Simulation summary

C2H5O3Re in P2_1/c | r2SCAN+rVV10 | nearest-neighbour bond length d(H–C): 1.09 Å | nearest-neighbour bond length d(Re–O): 1.70 Å
V6CrGe in Amm2 | r²SCAN | first-neighbor distance r(V–V): 2.51 Å | nearest-neighbour bond length d(V–Cr): 2.55 Å | nearest-neighbour bond length d(V–Ge): 2.56 Å
Ni4AuAl5 intermetallic in P4/mmm | r²SCAN | nearest-neighbour bond length d(Ni–Al): 2.47 Å | nearest-neighbour bond length d(Au–Al): 2.78 Å
Na4CuMo3O12 (sodium copper molybdenum oxide) in P-1 | r2SCAN+U | nearest-neighbour bond length d(Mo–O): 1.75 Å | nearest-neighbour bond length d(Cu–O): 1.93 Å | nearest-neighbour bond length d(Na–O): 2.30 Å
VRuGe in P-3m1 | r²SCAN | nearest-neighbour bond length d(Ru–Ge): 2.54 Å | first-neighbor distance r(V–V): 2.57 Å
CaAg3F6 (calcium silver fluoride) in Cmmm | r²SCAN | nearest-neighbour bond length d(Ag–F): 2.09 Å | nearest-neighbour bond length d(Ca–F): 2.31 Å
Ti2TaB4 (titanium tantalum boride) in Immm | r²SCAN | first-neighbor distance r(B–B): 1.79 Å | nearest-neighbour bond length d(Ti–B): 2.33 Å | nearest-neighbour bond length d(Ta–B): 2.42 Å
C8H7BF4O2Si in P-1 | r2SCAN+rVV10 | nearest-neighbour bond length d(H–O): 0.98 Å | nearest-neighbour bond length d(H–C): 1.09 Å | nearest-neighbour bond length d(C–F): 1.33 Å | nearest-neighbour bond length d(B–O): 1.34 Å | first-neighbor distance r(C–C): 1.38 Å | nearest-neighbour bond length d(Si–O): 1.69 Å
Sc2WRh5B2 (scandium tungsten rhodium boride) in P4/mbm | r²SCAN | nearest-neighbour bond length d(Rh–B): 2.18 Å | nearest-neighbour bond length d(W–Rh): 2.67 Å | nearest-neighbour bond length d(Sc–B): 2.71 Å
La3NiRh6Pt2 in R-3m | r²SCAN | nearest-neighbour bond length d(Ni–Rh): 2.63 Å | nearest-neighbour bond length d(Rh–Pt): 2.67 Å | nearest-neighbour bond length d(La–Rh): 3.04 Å | nearest-neighbour bond length d(La–Pt): 3.10 Å
UOCl in R-3m | r2SCAN+rVV10 | nearest-neighbour bond length d(U–O): 2.31 Å | nearest-neighbour bond length d(U–Cl): 2.91 Å
Ba2Ag3In4Al intermetallic in P-4m2 | r²SCAN | nearest-neighbour bond length d(Ag–In): 2.82 Å | nearest-neighbour bond length d(In–Al): 2.82 Å | nearest-neighbour bond length d(Ba–Ag): 3.63 Å
Ba4La2Cu6O13 (barium lanthanum copper oxide) in Fmmm | r²SCAN | nearest-neighbour bond length d(Cu–O): 1.81 Å | nearest-neighbour bond length d(La–O): 2.49 Å | nearest-neighbour bond length d(Ba–O): 2.73 Å
La2AlTe (lanthanum aluminum telluride) in Cmcm | r2SCAN+rVV10 | first-neighbor distance r(Al–Al): 2.79 Å | nearest-neighbour bond length d(La–Te): 3.21 Å
RbRuF5 (rubidium ruthenium fluoride) in C2/c | r²SCAN | nearest-neighbour bond length d(Ru–F): 1.88 Å | nearest-neighbour bond length d(Rb–F): 2.82 Å
LaZnSn intermetallic in P6_3/mmc | r²SCAN | nearest-neighbour bond length d(Zn–Sn): 2.60 Å | nearest-neighbour bond length d(La–Zn): 3.44 Å
LuCuW2O8 (lutetium copper tungsten oxide) in P2/c | r²SCAN | nearest-neighbour bond length d(W–O): 1.79 Å | nearest-neighbour bond length d(Cu–O): 2.06 Å | nearest-neighbour bond length d(Lu–O): 2.18 Å
CsRb2WCl8 (cesium rubidium tungsten chloride) in P-1 | r2SCAN+U+rVV10 | nearest-neighbour bond length d(W–Cl): 2.32 Å | nearest-neighbour bond length d(Rb–Cl): 3.16 Å | nearest-neighbour bond length d(Cs–Cl): 3.29 Å
Na2LiCuO2 (sodium lithium copper oxide) in P4_2/mnm | r²SCAN | nearest-neighbour bond length d(Cu–O): 1.79 Å | nearest-neighbour bond length d(Li–O): 1.79 Å | nearest-neighbour bond length d(Na–O): 2.39 Å
Zr3Se4 (zirconium selenide) in P6_3/m | r2SCAN+rVV10 | nearest-neighbour bond length d(Zr–Se): 2.69 Å
AgCuAlF6 (silver copper aluminum fluoride) in P-31c | r²SCAN | nearest-neighbour bond length d(Al–F): 1.81 Å | nearest-neighbour bond length d(Cu–F): 2.03 Å | nearest-neighbour bond length d(Ag–F): 2.46 Å
EuAg2SiS4 in I222 | r²SCAN | nearest-neighbour bond length d(Si–S): 2.13 Å | nearest-neighbour bond length d(Ag–S): 2.51 Å | nearest-neighbour bond length d(Eu–S): 3.09 Å
BaNi2In9 intermetallic in P6/mmm | r²SCAN | nearest-neighbour bond length d(Ni–In): 2.52 Å | nearest-neighbour bond length d(Ba–In): 3.85 Å
La4Ni3Sb8 in P-4m2 | r2SCAN+rVV10 | nearest-neighbour bond length d(Ni–Sb): 2.49 Å | first-neighbor distance r(Sb–Sb): 3.11 Å | nearest-neighbour bond length d(La–Ni): 3.21 Å